Computed values

formula, case, functional, remark, result
OH-terminated α-cristobalite SiO2(101) bearing 4.9 single Si–OH groups per square nanometer, "P atom (in a molecule with no bond to the surface; bonded to 3 C) of intact adsorbed PEt3, adsorbate coverage of 0.61 per nm²", r2SCAN+rVV10, -, bond length P-C 1.84 Å; height above the adsorbate-free surface's top heavy atom 1.9 Å
bare monoclinic HfO2(001), "C atom (bonded to 3 H and Ga, and to Hf of the surface) of intact adsorbed GaMe3, coverage 0.95 per nm²", PBEsol ΔSCF on r2SCAN+rVV10 geometries, "its lab check passed, but had no case like this; the surface is metastable, as it has a lower form", "core-level C 1s binding energy (from the vacuum level of the adsorbate-free surface, calibrated to one measured line) 289.05 eV"